{"compound": "(1̄11) face of monoclinic-phase ZrO₂ hydroxylated to 2.3 terminal and 2.3 bridging OH nm⁻² with 2.3 coadsorbed H₂O nm⁻²", "system": "surface Zr atom (bonded to 7 O; 2.7 Å below the surface's top heavy atom; one of 9 alike)", "method": "HSE06 ΔSCF on r2SCAN+rVV10 geometries", "remark": "its lab check passed, but had no case like this; its calibration, in a metal, may not carry over; less sure for a transition metal in a compound", "core-level Zr 3d5/2 binding energy (from the vacuum level, calibrated to one measured line) [eV]": 186.39}
{"compound": "the gas-phase dissociation TeI → Te + I", "method": "B2GP-PLYP-D3(BJ)//ωB97X-D3(BJ)", "remark": "not checked against measurements", "bond dissociation energy at 0 K [eV]": 1.78}